the reaction Co(CH3N(CH2)CH2CH2N(CH3)CH3)* → Co* + CH3N(CH2)CH2CH2N(CH3)CH3* on Co/Si-terminated CoSi2(110)
functional: optB88-vdW//rev-vdW-DF2
remark: the same calculation in rev-vdW-DF2 missed its lab check; an earlier saddle may be higher
energy barrier for the surface reaction from the adsorbed initial state: 0.52 eV

InAs(110) (clean surface), etch step HF(g) → F (on 1 In) + H (on 1 As) (HF splitting its H-F bond, starting over In and As), 1.57 nm² surface cell
functional: r2SCAN+rVV10
remark: charges from the smooth valence density
total Bader charge of the gas-derived atoms at the transition state: -0.52 e
net charge of the gas-derived atoms from Bader analysis of the adsorbed product state: -0.92 e

C2H4 adsorbed on CO-precovered Ir(211) with 4.4 CO per nm², surface cell area 1.82 nm²
functional: rev-vdW-DF2
remark: this method missed its lab check on clean surfaces; the clean surface's cell may differ in width
change in adsorption energy relative to the clean surface (positive = weaker binding): 0.37 eV

SiGe (F-43m) with Tl on 1.56% of the Si sites (3.7×10²⁰ cm⁻³), ordered alloy, periodic array of neutral dopants, at the undoped r2SCAN lattice, no spin-orbit coupling
functional: TASK on r2SCAN geometries
remark: not checked against measurements
undoped-host L-valley offset EL − Ec: 0.541 eV
doping-induced shift of the L valley relative to the conduction band edge: -0.010 eV

amorphous In-Ga-Zn oxide (In:Ga:Zn = 2:3:1), Ga atom (bonded to 4 O; 3.44 Å from the defect) at an O vacancy holding one H (charge -1; as H on metal; the missing O was bonded to 2 In and 2 Ga; nearest metals In at 1.6 Å, In at 2.1 Å, Ga at 2.2 Å, Ga at 2.3 Å and Zn at 3.4 Å)
functional: HSE06 on r2SCAN geometries
remark: such values missed their lab check; a learned potential made the glass; metals trap two of the electrons, and in HSE06 such forms are almost never as stable as charge +1
NQCC C_Q for Ga-71: -20.6 MHz

amorphous In2O3, H atom (neighbours In at 1.92 Å (which has 5 O), In at 2.11 Å (5 O); nearest O at 2.65 and 2.67 Å) at an O vacancy holding one H (charge 0; as H on metal; the missing O was bonded to 4 In; nearest metals In at 2.4 Å, In at 2.5 Å, In at 2.5 Å, In at 2.5 Å and In at 2.6 Å)
functional: DFT (r2SCAN)
remark: a learned potential made the glass; it may ionize in a larger cell; this form is never the stable one in HSE06
atomic s spin population ρs in the PAW sphere: 0.023 electrons

hexagonal wurtzite Zn0.67Mg0.33O(0001) slab between the Hf-terminated (111) surfaces of two HfN electrodes shorted together, 8 cation planes, ordered alloy with zigzag minority-cation chains, rock-salt HfN in-plane strained to the film, monodomain, layers counted from the interface that P points away from
functional: r2SCAN+rVV10
remark: not checked against measurements; an interface reacted
mean QTAIM charge of the cations in cation plane 7: 0.94 e
mean QTAIM charge of the cations in cation plane 8: 0.51 e

near-interface V_O in a Hf0.5Zr0.5O2/SiO2/Si(001) heterostructure, Hf-coordinated site (CN = 3) in a-Hf0.5Zr0.5O2, d = 1.7 Å from interface 2, the first SiO2/Hf0.5Zr0.5O2 junction
functional: hybrid DFT (HSE06)
remark: one site in one model; a metastable level; this method missed its lab check
thermodynamic charge-state transition energy (+1/0) from the top of the silicon valence band: 0.64 eV
CTL (+1/0) depth below the Si CBM: 0.48 eV
+1/0 trap level above the valence band edge of amorphous SiO2: 4.12 eV
EC − Et (+1/0, a-SiO2): 3.36 eV
+1/0 trap level above the valence band edge of amorphous Hf0.5Zr0.5O2: 3.77 eV
EC − Et (+1/0, a-Hf0.5Zr0.5O2): 1.54 eV

clean copper (100) surface, ordered monolayer of the alcohol C4H10O (R-OH → RO* + ½ H2, R = butyl), 1-molecule cell, 3.94 molecules/nm²
functional: BEEF-vdW on rev-vdW-DF2 geometries
remark: this kind of calculation missed its lab check; such changes were mostly too negative
ΔWF upon coating: -1.19 eV

hydroxylated wurtzite ZnO(0001) with 5.6 bridging OH/nm², reaction OH* + phenol → OPh* + H2O (surface group's replacement), 1.08 nm² surface cell
functional: ωB97M-V//r2SCAN+rVV10
remark: not checked against measurements; the polar slab has an unscreened field; the product isn't quite the equation's
net reaction energy including product desorption, from separated reactants to separated products: -0.42 eV
reaction energy ΔE, separated reactants → adsorbed products (before desorption): -1.77 eV
energy cost of desorbing the gaseous product from the surface: 1.35 eV

decomposition of SiHCl3* to SiHCl2* + Cl* on Ni/Si-terminated NiSi(111) preloaded with 1.9 (EtCp)/nm², surface cell area 1.54 nm²
functional: harmonic transition-state theory on r2SCAN+rVV10//rev-vdW-DF2
remark: the same calculation in rev-vdW-DF2 missed its lab check on clean surfaces' barriers; the layer rearranges into a higher form than its reference, and a lower one may exist
lg(k_fwd/s⁻¹) at 200 °C: 0.8
lg(k_fwd/s⁻¹) at 300 °C: 2.8
lg(k_fwd/s⁻¹) at 400 °C: 4.2
300 °C reverse rate constant per site at unit coverages, log10(k/s⁻¹): -11.3
log₁₀ of the reaction probability per gas-surface collision at 300 °C, without blocking by the layer: -8.8

RhCl2(ad) → RhCl(ad) + Cl(ad) on Al/Rh-terminated RhAl(110) precovered with CH at 7.9 × 10¹⁴ cm⁻², surface cell area 1.01 nm²
functional: optB88-vdW//rev-vdW-DF2
remark: this method puts whole depositions too far uphill; the surface itself rearranges; the search may have missed a lower arrangement of the layer
surface reaction energy ΔE, each adsorbate in its own cell: 0.26 eV

O atom in an interstitial position near the boundary between monoclinic HfO2(001) and amorphous SiO2, 0.1 Å from interface 2 in a-SiO2, bonded to 2 Si for q = 0 and to 2 Si for q = -2
functional: TASK
remark: one site in one model; includes a wider rearrangement of the stack; the defect moves or rebonds away from this site; its depth differs with its charge; the same calculation in HSE06 missed its lab check
effective correlation energy U for defect charge q = -1: -1.45 eV

the product complex of the gas-phase abstraction Pt(MeCp)(CH3)3 + O → Pt(MeCp)(CH2)(CH3)2 + OH, triplet
functional: PBE0-D3(BJ)//ωB97X-D3(BJ)
remark: not checked against measurements
enthalpy relative to the separated reactants at 298 K: -49.9 kJ mol⁻¹

clean Si(001)-2×1, strained by −3.0% in its plane, neutral S atom on Si's site, 2.22 nm² cell
functional: r2SCAN+rVV10
remark: its electronic state is in doubt
mean S–host bond distance at a third-layer site beneath a dimer row: 2.35 Å
average S–host bond length for S in the sixth atomic layer: 2.40 Å

gas-phase reaction of RuOF4 with (CH3)3CNH2 giving RuO((CH3)3CNH)F3 and HF
functional: r2SCAN-D4//ωB97X-D3(BJ)
remark: the same calculation in ωB97M-V missed its lab check on activation energies
activation enthalpy at 298 K relative to the separated reactants on the singlet surface: -63.8 kJ mol⁻¹

boron nitride (F-43m, cubic), Cu-on-B substitution, charge +1, spin 3/2, about Td symmetry, nucleus: B with 4 N at 1.54 to 1.57 Å, 2.61 Å from the atom with the most spin, mean of 12 alike
functional: PBEsol on HSE06 geometries
remark: the sign means little, as η is near 1
e²qQ/h for ¹¹B: -0.22 MHz

diamond(100)-(2×1), with one H on each dimer atom, etch step (*C)2(*CH)CH + NF2(g) → (*C)2(*CH)C• + NHF2(g) (NF2• taking H), 1.01 nm² cell
functional: r2SCAN+rVV10
remark: not checked against measurements; the product is barely a minimum
energy of the adsorbed products relative to the separated reactants: 0.82 eV
energy required to desorb the volatile reaction product: 0.50 eV

unmodified ZrO2(001) in the monoclinic phase, ordered monolayer of the carboxylic acid C5H10O2 (R-COOH → RCOO* + H*, R = butyl, H* on a surface anion), 2-molecule cell, 2.48 molecules/nm²
functional: BEEF-vdW on rev-vdW-DF2 geometries
remark: this kind of calculation missed its lab check; such changes were mostly too negative; the surface may rebuild to a lower form; includes a rearrangement of the surface
work function shift relative to the uncoated surface, from the vacuum potential step in the absence of band bending: -1.42 eV

amorphous In-Ga-Zn oxide (In:Ga:Zn = 1:3:6), O atom (bonded to 2 Ga and 2 Zn; 3.18 Å from the defect) at an O vacancy (charge 0; the missing O was bonded to 2 Ga and 1 Zn; nearest metals Ga at 1.5 Å, Ga at 1.6 Å, Zn at 2.4 Å, Ga at 3.3 Å and Zn at 3.5 Å)
functional: LAK on r2SCAN geometries
remark: such values missed their lab check; a learned potential made the glass
¹⁷O C_Q: 2.20 MHz

a-In-Mg-Zn-O (In:Mg:Zn = 3:1:2) containing an H_i defect, mean over sites, EF = Ec, versus ½H2
functional: DFT (r2SCAN)
remark: a learned potential made the glass; not checked against measurements; some of its traps are shallow in r2SCAN, and may ionise in a larger cell
formation energy in charge state -1: 0.76 eV

amorphous InGaZnO4 with a surface OH density of 6.9 nm⁻², band of the Ga-O stretch of OH bonded to Ga (the lower in wavenumber of 2 such; one mode per cell) at the reacting site before the step O-H* + Si(OEt)4 → O-Si(OEt)3* + EtOH, cell area 1.2 nm²
functional: DFT-PBEsol
remark: not checked against measurements; one small patch, and a learned potential made the glass; rough, from few k-points
IR intensity per cell summed over both in-plane directions: 1.5 km/mol

amorphous In-Zn-O with In:Zn = 1:5, O atom (bonded to 1 In and 3 Zn at 1.96 to 2.16 Å), melt-quench model no. 3, without defects
functional: DFT (r2SCAN)
remark: such values missed their lab check; a learned potential made the glass
¹⁷O C_Q: -2.32 MHz
asymmetry parameter of the nuclear quadrupole interaction: 0.59

non-crystalline TiSi2O6, one N2 molecule, at one cell's bottleneck, in a ring of 1 Ti, 7 Si and 8 O atoms, centred 1.7 Å from the nearest atom of the undisturbed glass, closest contact N to O 2.64 Å
functional: transition-state theory on r2SCAN+rVV10
remark: not checked against measurements; a learned potential made the glass; uncertain by an order of magnitude or more; a real film may be far more permeable
log₁₀ gas permeability in mol·m/(m²·s·Pa), that cell, dilute limit, 25 °C: -32.7
log₁₀ gas permeability in mol·m/(m²·s·Pa), that cell, dilute limit, 200 °C: -26.3
log₁₀ gas permeability in mol·m/(m²·s·Pa), that cell, dilute limit, 400 °C: -23.0
log₁₀ gas permeability in mol·m/(m²·s·Pa), that cell, dilute limit, 900 °C: -19.5

ScAl (Pm-3m, cubic), vacancy-mediated Co diffusion, Al sublattice, paired with V_Al, rich limits at the elemental references or the onset of spontaneous vacancy formation, other compounds not considered
functional: PBEsol on r2SCAN geometries
remark: the same calculation in r2SCAN missed its lab check; the whole cell distorts, so it may depend on the cell's size; an upper bound; diffusion in real samples may be far faster
Ea for diffusion, equilibrium cv, Sc-rich: 2.96 eV
Ea for diffusion, equilibrium cv, Al-rich: 3.89 eV

first transition state in the aqueous oxidation of the Si-Si bond of Si(SiH3)2F-SiH3 (a cluster model of silicon) by H2SO5, 3 further explicit waters, etchant at 1 mol/L, its parts already together, multistep oxidation; at this point: Si-O forms and H transfer
functional: B3LYP-D4/C-PCM
remark: the vibrations don't confirm a saddle
internuclear distance of the scissile Si–Si bond to the leaving group: 2.363 Å
imaginary frequency magnitude: 21 cm^-1
bond-forming Si–O distance: 1.883 Å
∠(forming bond, bond to LG): 84 deg

zinc interfacial diffusion at the coincidence-lattice interface of Mo(110) against Si3N4(0001) in its β phase, 15:2 coincidence cell, rotation angle 19.5°, Si3N4 strained by 3.6% and 1.5%
functional: DFT-PBEsol
remark: the same calculation in r2SCAN missed its lab check; an idealized interface
Ea along [-111], with any defect formation energy included: 3.55 eV
Ea along [1-12], with any defect formation energy included: 3.55 eV
activation energy in the easiest direction minus the bulk value: -0.63 eV
Qgb − Qv + E_seg (minimum over directions, E_seg < 0 for segregation): -1.33 eV

near-interface V_Ga for SiO2 on polar-face GaN, GaN (0001) Ga-face against SiO2, interface 1, 0.6 Å into GaN, site bonded to 3 N + 1 O
functional: hybrid DFT (HSE06)
remark: one site in one model; a metastable level; includes a wider rearrangement of the stack; the carrier is trapped on other atoms nearby; not converged with the cell's size; this method missed its lab check; includes rebonding
defect level above the GaN VBM for a change of charge from +2 to +3 with atoms frozen in the initial-state geometry: -0.03 eV
reorganization energy in the final charge state, q = +2 → +3: 1.46 eV
configuration coordinate displacement ΔQ for the +3/+2 transition: 7.8 amu^½ Å

MoN (Pnma), Ta migration by the vacancy mechanism, on Mo's site, paired with a vacancy of Mo, axes b < c < a, rich limits set by the pure elements or spontaneous vacancies, ignoring other compounds
functional: RPBE on r2SCAN geometries
remark: the same calculation in r2SCAN missed its lab check; the perfect host can distort, which makes this less sure; a lower path may be missing; diffusion in real samples may be far faster
Ea for diffusion, equilibrium cv, Mo-rich: 3.15 eV
Ea for diffusion, equilibrium cv, N-rich: 2.71 eV

bare β-Ga2O3(010), I atom (bonded to Ga of the surface) of reacted SiH2I2 (split into SiH2 (on O) and 2 × I (on Ga)), coverage 0.73 per nm²
functional: r2SCAN+rVV10
remark: the surface is metastable, as it has a lower form; other products may be lower
adsorbate–substrate bond distance d(I–Ga): 2.54 Å
vertical distance above the highest heavy atom of the adsorbate-free surface: 2.6 Å

Nb4N3 (I4/mmm), Sc migration by the vacancy mechanism, on Nb's site, paired with a vacancy of Nb, rich limits set by the pure elements or spontaneous vacancies, ignoring other compounds
functional: PBEsol on r2SCAN geometries
remark: the same calculation in r2SCAN missed its lab check; diffusion in real samples may be far faster
Ea for diffusion, equilibrium cv, Nb-rich: 5.90 eV
Ea for diffusion, equilibrium cv, N-rich: 3.87 eV

low quartz (silica), S-Cu pair (S_O–Cu_i), charge 0, spin 1/2, about C1 symmetry, nucleus: O with 2 Si at 1.64 Å and 1 Cu at 2.15 Å, 2.15 Å from the atom with the most spin
functional: hybrid DFT (HSE06)
remark: this charge is never the stable one
smallest-magnitude principal value of the ¹⁷O hyperfine tensor: -9.07 MHz
¹⁷O HFC principal value Aii (second largest in magnitude): -9.34 MHz
largest-magnitude principal value of the ¹⁷O hyperfine tensor: -13.5 MHz
core spin-polarisation contribution to A_iso(¹⁷O): 0.62 MHz